DFT results

initially bare a-Al2O3 after replacement of 7.2 O/nm² with F (2 F per O replaced), 1.11 nm² cell / rev-vdW-DF2//r2SCAN+rVV10 (remark: a rebuilt layer, which a real surface needn't reach; one patch of a glass that a learned potential made; the slab may be too thin) / ΔV_vac relative to the unmodified surface, referenced to the bulk-like potential in the slab interior: 1.02 eV
SiCl2 on Si-terminated Mo3Si(110) / detailed balance with unit sticking on r2SCAN+rVV10//rev-vdW-DF2 (remark: the same calculation in rev-vdW-DF2 missed its lab check on binding energies) / lg(k_des/s⁻¹) at T = 200 °C: -10.4 / lg(k_des/s⁻¹) at T = 300 °C: -5.6 / lg(k_des/s⁻¹) at T = 400 °C: -2.3